compound, space group, functional, magnetic moment [Bohr magnetons per atom]
Ca2Ir3Pt6B5, P3m1, r²SCAN, 0.00